First-principles data

Task: estimate the rev-vdW-DF2//r2SCAN+rVV10 result for the reaction SiHCl(g) + H* → SiH2Cl* (insertion in a surface bond) at a surface Ge atom next to Si on Si(001) surface with a 2×1 surface unit cell and H termination (in-plane supercell area 2.36 nm²) (remark: not checked against measurements).
Answer: reactant adsorption energy (negative if bound) -0.88 eV and reaction energy relative to the separated reactants -2.40 eV

Task: estimate the rev-vdW-DF2//r2SCAN+rVV10 result for the reaction Si2H6(g) + Cl* → SiH3* + SiH3Cl(g) (exchange with a surface group; the two bonds swap partners) at a surface Si atom on Cl-covered Si(001)-2×1 (2.36 nm² cell) (remark: not checked against measurements).
Answer: reactant adsorption energy (negative if bound) -0.21 eV, energy of reaction between isolated reactants and isolated products -0.30 eV and reaction energy from separated reactants to adsorbed products, before desorption -0.14 eV

Task: estimate the HSE06-D3(BJ)//r2SCAN+rVV10 result for the etch step (*O)3SiF + H(g) → (*O)2SiHF + *O• (H• breaking the Si-O back bond, from the Si side) on F/α-cristobalite SiO<sub>2</sub>(101) at a coverage of 4.9 nm⁻² (A<sub>cell</sub> = 1.63 nm²) (remark: not checked against measurements).
Answer: E<sub>ads</sub> of the reactant (negative if bound) -0.02 eV and reaction energy from separated reactants to product 1.88 eV

Q: What does rev-vdW-DF2//r2SCAN+rVV10 give for the reaction O-H* + Hf(NMe2)4 → O-Hf(NMe2)3* + HNMe2 (first ligand exchange) on hydroxylated monoclinic HfO<sub>2</sub>(-111) with 2.3 terminal and 2.3 bridging OH/nm² (in-plane supercell area 1.31 nm²) (remark: not checked against measurements)?
A: The reactant adsorption energy (negative if bound) is -2.40 eV, the energy of reaction between isolated reactants and isolated products is -2.95 eV and the reaction energy from separated reactants to adsorbed products, before desorption is -2.71 eV.

Q: What does RPBE//r2SCAN+rVV10 give for the etch step (*N)2SiF2 + HCl(g) → (*N)SiClF2 + *NH (HCl breaking the Si-N back bond; once the site has reacted with 1 HF) on amorphous Si<sub>3</sub>N<sub>4</sub> with surface concentrations [F] = 4.3 nm⁻² and [NH] = 4.3 nm⁻² (attack on the 1.72 Å bond of the Si with pre-reaction bonds to F (1.58, 1.58 Å) and N (1.72, 1.74 Å), in a cell of 1.16 nm²) (remark: not checked against measurements; one patch of a glass that a learned potential made; one site of one small amorphous model; the surface is metastable, as it has a lower form)?
A: The E<sub>ads</sub> of the reactant (negative if bound) is 0.03 eV and the product energy relative to the separated reactants at the best site found is -0.72 eV.

Q: What does HSE06-D3(BJ)//r2SCAN+rVV10 give for the reaction S-H* + Hf(NMe2)4 → S-Hf(NMe2)3* + HNMe2 (first ligand exchange) on Ge(100)-(2×1) with one SH and one H per dimer, all SH on the same side of the dimer row (in-plane supercell area 1.28 nm²) (remark: not checked against measurements; the reference surface relaxed to a lower form)?
A: The reactant adsorption energy (negative if bound) is -0.77 eV, the energy of reaction between isolated reactants and isolated products is -1.29 eV, the reaction energy from separated reactants to adsorbed products, before desorption is -1.69 eV and the E<sub>des</sub> of the gaseous product is 0.40 eV.

Q: What does rev-vdW-DF2//r2SCAN+rVV10 give for the etch step *AlF3 + HF(g) → *AlF3-F + H (on 1 O) (HF splitting its H-F bond) on fluorinated α-Al2O3(0001), with 15.3 bridging F per nm² (1.37 nm² cell) (remark: not checked against measurements)?
A: The E<sub>ads</sub> of the reactant (negative if bound) is -0.13 eV.

Task: estimate the HSE06-D3(BJ)//r2SCAN+rVV10 result for the reaction SiHCl3(g) → SiHCl2* + Cl* (dissociative adsorption; SiHCl2 goes to the C atom and Cl to the Si atom) at an atom of a step's edge and a top atom bonded to it (bare C and bare Si) on otherwise hydrogen-covered (0001) face of 4H-SiC with bilayer steps (in-plane supercell area 2.62 nm²) (remark: not checked against measurements).
Answer: reactant adsorption energy (negative if bound) -0.81 eV and reaction energy relative to the separated reactants -2.96 eV